DFT results

Q: What does GGA-PBEsol give for N diffusing interstitially in bixbyite In₂O₃ (path: the lowest for long-range travel, charge +3) (remark: a rival form or path lies close; not checked against measurements)?
A: The migration volume (positive if pressure raises the barrier) is -3.4 Å³, the rate of change of the diffusion barrier with equibiaxial tensile strain in the (001) plane, lowest value over orientations is 9 meV/%, the maximum ∂Em/∂ε_biax over orientations, (001) plane, tensile strain positive is 47 meV/%, the lowest (signed) strain coefficient of the migration energy among orientations, under uniaxial tension along [110] is -38 meV/% and the maximum strain derivative of the migration barrier over orientations, uniaxial stress along [110] (tensile strain positive) is 67 meV/%.

Task: estimate the r²SCAN result for F diffusing interstitially in wurtzite GaN [P6₃mc, #186] (path: the lowest for long-range travel along one line, charge -1) (remark: a rival form or path lies close; not checked against measurements).
Answer: migration volume (positive if pressure raises the barrier) 2.4 Å³, strain derivative of the migration barrier for biaxial strain in the (001) plane (tensile positive) -233 meV/% and strain coefficient of the migration energy under uniaxial tension along [100] -79 meV/%

Q: What does r²SCAN give for Ru migration by the vacancy mechanism in Rh [Fm-3m] (path: the lowest for long-range travel, on Rh's site, paired with a vacancy of Rh) (remark: a rival form or path lies close; the same calculation in PBEsol missed its lab check)?
A: The migration volume (positive if pressure raises the barrier) is 3.8 Å³, the rate of change of the diffusion barrier with equibiaxial tensile strain in the (111) plane, lowest value over orientations is -109 meV/%, the maximum ∂Em/∂ε_biax over orientations, (111) plane, tensile strain positive is -84 meV/%, the lowest (signed) strain coefficient of the migration energy among orientations, under uniaxial tension along [100] is -134 meV/% and the maximum strain derivative of the migration barrier over orientations, uniaxial stress along [100] (tensile strain positive) is 28 meV/%.

Task: estimate the GGA-PBEsol result for O diffusing interstitially in bcc Ta (path: the lowest for long-range travel) (remark: this method missed its lab check).
Answer: migration volume (positive if pressure raises the barrier) 2.8 Å³, rate of change of the diffusion barrier with equibiaxial tensile strain in the (110) plane, lowest value over orientations -45 meV/%, maximum ∂Em/∂ε_biax over orientations, (110) plane, tensile strain positive -15 meV/%, lowest (signed) strain coefficient of the migration energy among orientations, under uniaxial tension along [100] -23 meV/% and maximum strain derivative of the migration barrier over orientations, uniaxial stress along [100] (tensile strain positive) 17 meV/%

Task: estimate the r²SCAN result for Zr diffusing interstitially in C [Fd3̄m, #227] (path: the lowest for long-range travel, charge 0) (remark: depends on the cell's size; this method missed its lab check).
Answer: migration volume (positive if pressure raises the barrier) -0.9 Å³, rate of change of the diffusion barrier with equibiaxial tensile strain in the (001) plane, lowest value over orientations -276 meV/%, maximum ∂Em/∂ε_biax over orientations, (001) plane, tensile strain positive 547 meV/%, lowest (signed) strain coefficient of the migration energy among orientations, under uniaxial tension along [110] -393 meV/% and maximum strain derivative of the migration barrier over orientations, uniaxial stress along [110] (tensile strain positive) 317 meV/%

Task: estimate the GGA-PBEsol result for Au migration by the interstitial mechanism in monoclinic HfO2 [P21/c] (path: the lowest for long-range travel, charge +3) (remark: a rival form or path lies close; not checked against measurements).
Answer: migration volume (positive if pressure raises the barrier) 4.8 Å³, strain derivative of the migration barrier for biaxial strain in the (001) plane (tensile positive) -54 meV/% and strain coefficient of the migration energy under uniaxial tension along [100] 92 meV/%

Q: What does HSE06 give for C migration by the vacancy mechanism in alpha-Al2O3 [R-3c] (path: the lowest for long-range travel, on O's site, paired with a vacancy of O, charge -2) (remark: a rival form or path lies close; not checked against measurements)?
A: The migration volume (positive if pressure raises the barrier) is 3.5 Å³, the strain derivative of the migration barrier for biaxial strain in the (001) plane (tensile positive) is -78 meV/%, the lowest (signed) strain coefficient of the migration energy among orientations, under uniaxial tension along [100] is -66 meV/% and the maximum strain derivative of the migration barrier over orientations, uniaxial stress along [100] (tensile strain positive) is 10 meV/%.

Q: What does GGA-PBEsol give for Cu-vacancy-assisted migration of Cu-site Zn in fcc Cu (path: the lowest for long-range travel) (remark: a rival form or path lies close; this method missed its lab check)?
A: The migration volume (positive if pressure raises the barrier) is 1.6 Å³, the rate of change of the diffusion barrier with equibiaxial tensile strain in the (111) plane, lowest value over orientations is -24 meV/%, the maximum ∂Em/∂ε_biax over orientations, (111) plane, tensile strain positive is -18 meV/%, the lowest (signed) strain coefficient of the migration energy among orientations, under uniaxial tension along [100] is -62 meV/% and the maximum strain derivative of the migration barrier over orientations, uniaxial stress along [100] (tensile strain positive) is 29 meV/%.

Task: estimate the r²SCAN result for In migration by the vacancy mechanism in diamond cubic Si [Fd-3m] (path: the lowest for long-range travel, on Si's site, paired with a vacancy of Si, charge 0) (remark: this method missed its lab check).
Answer: migration volume (positive if pressure raises the barrier) 0.3 Å³, rate of change of the diffusion barrier with equibiaxial tensile strain in the (001) plane, lowest value over orientations -12 meV/%, maximum ∂Em/∂ε_biax over orientations, (001) plane, tensile strain positive 10 meV/%, lowest (signed) strain coefficient of the migration energy among orientations, under uniaxial tension along [110] -83 meV/% and maximum strain derivative of the migration barrier over orientations, uniaxial stress along [110] (tensile strain positive) 85 meV/%

Task: estimate the GGA-PBEsol result for Ni-vacancy-assisted migration of Ni-site Cr in MnP-type NiSi (path: the lowest for long-range travel along one line) (remark: a rival form or path lies close; not checked against measurements).
Answer: migration volume (positive if pressure raises the barrier) 3.6 Å³, strain derivative of the migration barrier for biaxial strain in the (001) plane (tensile positive) -177 meV/% and strain coefficient of the migration energy under uniaxial tension along [100] -133 meV/%